We ran GFN1-xTB (tight binding) on Ti$_{4}$SiCN (space group Cmc2$_{1}$, orthorhombic) (remark: doubtful: it includes the strain energy of another functional's geometry) and found that its energy of mixing from Ti4SiN2 and Ti4SiC2 in the Cmcm structure is -15.15 meV/atom.